First-principles data

r²SCAN gives Ga₃Rh₂Mg₂ (C2/m, #12) a L* value of 77, an a* of -2, a color parameter b* of 3 and a C* of 4.
r²SCAN predicts that Ti₄HfN₆ (Cmcm, #63) has a L* value of 58, an a* of -8, a color parameter b* of -11 and a C* of 13.
r²SCAN predicts that Pd₇SbTe₂ (I4/mmm, #139) has a L* value of 73, an a* of 6, a color parameter b* of 12 and a C* of 13.
r²SCAN predicts that Ca2Au2In (Immm) has a L* value of 87, an a* of -1, a color parameter b* of 8 and a C* of 8.
r²SCAN gives Ta₄C₂N (R3̄m, #166) a L* value of 78, an a* of -1, a color parameter b* of 3 and a C* of 3.
r2SCAN+rVV10 predicts that RhVSe4 (Cm) has a L* value of 73, an a* of -1, a color parameter b* of 0.00 and a C* of 1.
r²SCAN predicts that Al₂Rh₂CoCrTi₂ (P4̄m2, #115) has a L* value of 77, an a* of 0.00, a color parameter b* of 0.00 and a C* of 0.00.
r2SCAN+rVV10 predicts that BiSn₂Au (R3m, #160) has a L* value of 89, an a* of 1, a color parameter b* of 2 and a C* of 3.
r²SCAN gives HfSc₃As₄ (Cmmm, #65) a L* value of 69, an a* of -2, a color parameter b* of -2 and a C* of 3.
r²SCAN gives Rh₂ZrMg₂ (Cmmm, #65) a L* value of 77, an a* of 2, a color parameter b* of 7 and a C* of 7.
r²SCAN predicts that ScHfFe4 (F-43m) has a L* value of 82, an a* of 1, a color parameter b* of 4 and a C* of 4.
r²SCAN predicts that Ba2Pt4GaSn3 (P-4m2) has a L* value of 82, an a* of -1, a color parameter b* of 16 and a C* of 16.
r²SCAN gives Zn₃AgLa (P6₃/mmc, #194) a L* value of 82, an a* of -2, a color parameter b* of 4 and a C* of 4.
r²SCAN predicts that AlPtSm (Pnma, #62) has a L* value of 77, an a* of 2, a color parameter b* of 2 and a C* of 3.
r²SCAN gives SnPdCa (Pnma, #62) a L* value of 72, an a* of 7, a color parameter b* of -5 and a C* of 8.
r2SCAN+rVV10 gives PtNiTe₄ (P2/m, #10) a L* value of 85, an a* of 0.00, a color parameter b* of 5 and a C* of 5.